First-principles data

With GGA-PBEsol, we obtain for Tl3AsSeS2 in Cm a V/N of 26.5 Å³/atom.